Calculated properties

When hexagonal Ti3Sn is calculated with LDA, the DOS within ~0.2 eV of E_F is 1.099 states/eV per atom.
We ran r2SCAN+rVV10 on Co3AgAl4 in P3m1, trigonal (in the unit cell of Co3CuAl4) and found that its DOS within ~0.2 eV of E_F is 0.459 states/eV per atom, its degree of spin polarisation around E_F is -35.23 %, its Voigt–Reuss–Hill shear modulus is 59.20 GPa, its Hill-averaged Young's modulus is 158.8 GPa, its single-crystal elastic constant C11 is 256.0 GPa and its single-crystal elastic constant C12 is 153.1 GPa.
We ran MS-PBEl on Al2GaP2As in Immm, orthorhombic (pressurized to 10 GPa) and found that its DOS within ~0.2 eV of E_F is 0.381 states/eV per atom.
When Ba2RuPbS6 in P4/mmm, tetragonal is calculated with GGA-PBEsol, the DOS within ~0.2 eV of E_F is 0.579 states/eV per atom, the degree of spin polarisation around E_F is -40.51 % and the highest spin moment of any atom is 1.708 μB.
We ran rVV10 on Mg2ScAs2 in P-3m1, trigonal (-2% (10-10) biaxial strain) and found that its DOS within ~0.2 eV of E_F is 0.487 states/eV per atom, its strain-induced change in total energy is 5.465 meV atom⁻¹ and its average of the two in-plane principal stresses (tension taken as positive) is -2.096 GPa.
When TaSiC2 in R3m, rhombohedral is calculated with r2SCAN+rVV10, the DOS within ~0.2 eV of E_F is 0.370 states/eV per atom and the mean Fermi speed is 4.360 10⁵ m/s.
We ran WC on Ba4Ga3Si in Pmm2, orthorhombic and found that its DOS within ~0.2 eV of E_F is 0.980 states/eV per atom.
We ran GGA-PBEsol on BaRuN3 in Pmc21 and found that its DOS within ~0.2 eV of E_F is 0.260 states/eV per atom.